Simulation summary

tetragonal BaRh2GaGe in I4mm / DFT-r2SCAN / shear modulus G: 42.3 GPa / Young modulus: 104 GPa / Poisson's ratio: 0.23 / ρ: 7.63 g/cm^3 / bulk modulus B: 58.3 GPa / universal elastic anisotropy (AU): 0.92
orthorhombic Ca3WN3 in Cmcm / DFT-r2SCAN / shear modulus G: 52.9 GPa / Young modulus: 132 GPa / Poisson's ratio: 0.25 / ρ: 4.97 g/cm^3 / bulk modulus B: 84.7 GPa / universal elastic anisotropy (AU): 0.25
trigonal MnScInF6 in P312 / r2SCAN+U / shear modulus G: 10.4 GPa / Young modulus: 28.2 GPa / Poisson's ratio: 0.36 / ρ: 3.48 g/cm^3 / bulk modulus B: 26.2 GPa / universal elastic anisotropy (AU): 1.5
hexagonal Sr2CoCuP2 in P-6m2 / DFT-r2SCAN / shear modulus G: 46.0 GPa / Young modulus: 113 GPa / Poisson's ratio: 0.22 / ρ: 4.79 g/cm^3 / bulk modulus B: 67.8 GPa / universal elastic anisotropy (AU): 0.13
hexagonal Sc2RuAl3 in P63/mmc / DFT-r2SCAN / shear modulus G: 74.6 GPa / Young modulus: 186 GPa / Poisson's ratio: 0.24 / ρ: 4.38 g/cm^3 / bulk modulus B: 121 GPa / universal elastic anisotropy (AU): 0.16
orthorhombic Sr4AlRuO8 in Cmmm / DFT-r2SCAN / shear modulus G: 78.4 GPa / Young modulus: 197 GPa / Poisson's ratio: 0.26 / ρ: 5.45 g/cm^3 / bulk modulus B: 134 GPa / universal elastic anisotropy (AU): 0.03
tetragonal Rb4H2S in I41/amd / r2SCAN+rVV10 / shear modulus G: 8.3 GPa / Young modulus: 21.1 GPa / Poisson's ratio: 0.27 / ρ: 2.79 g/cm^3 / bulk modulus B: 15.2 GPa / universal elastic anisotropy (AU): 1.0
Cu4Au3Al in Immm / DFT-r2SCAN / shear modulus G: 43.8 GPa / Young modulus: 120 GPa / Poisson's ratio: 0.37 / ρ: 12.8 g/cm^3 / bulk modulus B: 156 GPa / universal elastic anisotropy (AU): 1.4
tetragonal La2Y2O in P4/mmm / r2SCAN+rVV10 / shear modulus G: 38.5 GPa / Young modulus: 94.0 GPa / Poisson's ratio: 0.22 / ρ: 5.91 g/cm^3 / bulk modulus B: 54.3 GPa / universal elastic anisotropy (AU): 0.40
rhombohedral Y8CAs3Se4 in R-3m / DFT-r2SCAN / shear modulus G: 57.2 GPa / Young modulus: 140 GPa / Poisson's ratio: 0.23 / ρ: 5.61 g/cm^3 / bulk modulus B: 85.0 GPa / universal elastic anisotropy (AU): 0.42
TiSnSb in Fddd / DFT-r2SCAN / shear modulus G: 53.4 GPa / Young modulus: 134 GPa / Poisson's ratio: 0.25 / ρ: 7.31 g/cm^3 / bulk modulus B: 90.5 GPa / universal elastic anisotropy (AU): 0.14
orthorhombic MgTlSb in Pnma / r2SCAN+rVV10 / shear modulus G: 19.5 GPa / Young modulus: 49.8 GPa / Poisson's ratio: 0.28 / ρ: 6.87 g/cm^3 / bulk modulus B: 37.2 GPa / universal elastic anisotropy (AU): 0.52
hexagonal KPuO2(CO3) in P63/mmc / DFT-r2SCAN / shear modulus G: 29.0 GPa / Young modulus: 70.0 GPa / Poisson's ratio: 0.21 / ρ: 5.58 g/cm^3 / bulk modulus B: 27.9 GPa / universal elastic anisotropy (AU): 2.3
tetragonal ZrCo4Ge6 in I-42m / DFT-r2SCAN / shear modulus G: 54.9 GPa / Young modulus: 147 GPa / Poisson's ratio: 0.34 / ρ: 7.85 g/cm^3 / bulk modulus B: 151 GPa / universal elastic anisotropy (AU): 2.5
cubic Sr4MgRh3O12 in Im-3m / DFT-r2SCAN / shear modulus G: 74.8 GPa / Young modulus: 193 GPa / Poisson's ratio: 0.29 / ρ: 5.96 g/cm^3 / bulk modulus B: 152 GPa / universal elastic anisotropy (AU): 0.02
rhombohedral Sr3Ni2Al7 in R-3m / DFT-r2SCAN / shear modulus G: 42.9 GPa / Young modulus: 105 GPa / Poisson's ratio: 0.23 / ρ: 3.87 g/cm^3 / bulk modulus B: 64.1 GPa / universal elastic anisotropy (AU): 0.07